DFT results

PBEsol predicts that CoAuSr₂Si₂ in P4̄m2 (remark: not the ground state) has a density of states within about 0.2 eV of the Fermi level of 0.590 states/eV per atom, a spin polarisation near the Fermi level of -3.33 %, a shear modulus (Hill average) of 23.71 GPa, a Young's modulus (Hill average) of 55.26 GPa, an elastic constant C11 of 94.42 GPa and an elastic constant C12 of 12.20 GPa.
WC predicts that TiZrB₄ in P6/mmm ((2,2) superlattice) has a volume of 9 Å³ per atom.
r2SCAN gives BeCdGe₂Bi₄ in I4̄ (remark: without LO-TO splitting) a top optical phonon of 400 cm⁻¹.
MACE-MPA-0 (machine-learned potential) predicts that CuIrSr₂C in P4/mmm has a shear modulus (Hill average) of 27.01 GPa, a Young's modulus (Hill average) of 70.13 GPa, an elastic constant C11 of 94.90 GPa, an elastic constant C12 of 17.00 GPa, an elastic constant C13 of 17.88 GPa and an elastic constant C33 of 285.2 GPa.